First-principles data

Cu2La2Mg (space group #127), neutral copper on the magnesium site, 30-atom cell, from the pure elements | PBEsol | formation energy 0.58 eV